formula, case, functional, shortest Si-Rh distance [Å], Bader charge of the Si solute [e], "expansion normal to the boundary, relative to the clean one [Å]"
Si at the grain boundary of a Σ7 (321)[-111] symmetric tilt bicrystal of fcc Rh, "substituting for Rh, 1.23 solute atoms per nm²", r2SCAN, 2.36, 0.94, -0.04